Within RPBE//r²SCAN+rVV10, the reaction SiH3* → SiH2* + H* (further dissociation; following SiH3(NiPr2) → SiH3* + NiPr2*; the grafted Si is bonded to one O of the surface) on bare wurtzite ZnO(10-10) (1.34 nm² cell) (remark: not checked against measurements) is found to have a reaction energy of -0.10 eV and a reaction energy (to the product, at the best site found) of -0.51 eV.

Within RPBE//rev-vdW-DF2, the reaction CCCHCO* → CCHCC* + O* on Ir(100) (remark: not checked against measurements) is found to have a reaction energy (each species adsorbed separately) of 0.51 eV.

cleavage of hydrogen from surface-bound CH2CHC, with CHCHC and H both staying adsorbed, on Mo5Si3(110) terminated by silicon was studied in RPBE//rev-vdW-DF2 (remark: not checked against measurements), where its reaction energy (each species adsorbed separately) equals 0.28 eV.

Within rev-vdW-DF2, AlClF2* dissociation to AlClF* + F* on the (110) face of Al-terminated D0₂₃ (ZrAl3-type) ZrAl3 (remark: this method puts whole depositions too far uphill) is found to have a reaction energy (each species adsorbed separately) of 0.26 eV.

Within PBE0-D3(BJ) on r²SCAN+rVV10 geometries, the reaction Ta-N + HCl → Ta-Cl + H-N of one molecule with one Ta-N bond in Ta3N5 in the amorphous state (one bond chosen for a low-lying TS, d(Ta–N) = 1.97 Å, ∠Ta–N–Ta = 100° and 135° from this bond, 5 N on the attacked Ta, 3 Ta on the leaving N) (remark: the same calculation in r2SCAN+rVV10 missed its lab check on reaction energies; a learned potential made the glass; other bonds change too; the search is unsure in glasses with a metal; the molecule falls apart with no barrier; the attacked bond doesn't fully break) is found to have a reaction energy (from the free gas and the empty glass, negative if favourable) of -0.34 eV.

The etch step (*Ge)GeF3 + F(g) → *Ge• + GeF4(g) (F• breaking the last Ge-Ge back bond) on H-terminated Ge(111) with one H per top-layer Ge atom (surface area of 1.25 nm² per cell) was studied in rev-vdW-DF2//r²SCAN+rVV10 (remark: not checked against measurements), where its reaction energy (from the separated reactants to the separated products, at the best site found) equals -2.51 eV.

Within rev-vdW-DF2 on r²SCAN+rVV10 geometries, the reaction Ca-O + H2 → Ca-H + H-O of one molecule with one Ca-O bond in CaMgSi2O6 in the amorphous state (one 2.47-Å bond chosen as typical, the Ca under attack bonded to 5 O, the departing O to 1 Si, 2 Mg and 1 Ca at 92°, 97° and 117° to that bond) (remark: the same calculation in r2SCAN+rVV10 missed its lab check on reaction energies; a learned potential made the glass; other bonds change too; the search is unsure in glasses with a metal; includes a lasting rearrangement of the glass) is found to have a reaction energy (from the free gas and the empty glass, negative if favourable) of 2.36 eV.

Within optB88-vdW//rev-vdW-DF2, adsorbed CHNH → adsorbed HCN + adsorbed H on θ-CuAl2(101) with Al/Cu termination (remark: not checked against measurements) is found to have a reaction energy (each species adsorbed separately) of 0.03 eV.

Within RPBE//rev-vdW-DF2, the surface reaction HfHCl2_ads → HfCl2_ads + H_ads on HfN(100), Hf/N termination (remark: this method puts whole depositions too far uphill) is found to have a reaction energy (each species adsorbed separately) of 0.25 eV.

Within HSE06-D3(BJ)//r²SCAN+rVV10 with a CCSD(T) cluster correction, the etch step (*O)SiF3 + HF(g) + NH3(g) → *OH + NH3(g) + SiF4(g) (HF breaking the last Si-O back bond, with NH3 as the proton's relay; once the site has reacted with 2 HF) on α-quartz SiO2(10-10) with 7.6 vicinal silanols per nm² (simulation cell of 1.31 nm²) (remark: not checked against measurements) is found to have a reaction energy (from the separated reactants to the separated products) of -0.06 eV and a reaction energy (from the separated reactants to the adsorbed products, before desorption) of -1.01 eV.

the reaction Ta(CH3O)5(NH2)* → Ta(CH3O)4(NH2)* + CH3O* on N-terminated ε-TaN(10-11) was studied in RPBE//rev-vdW-DF2 (remark: this method puts whole depositions too far uphill; a bond is so stretched that an adsorbate may be little more than its pieces), where its reaction energy (each species adsorbed separately) equals -2.01 eV.

the reaction Ti(CH3)* → Ti* + CH3* on Si/Ti-terminated C54-TiSi2(131) (axes a < b < c) was studied in optB88-vdW//rev-vdW-DF2 (remark: this method puts whole depositions too far uphill), where its reaction energy (each species adsorbed separately) equals 0.44 eV.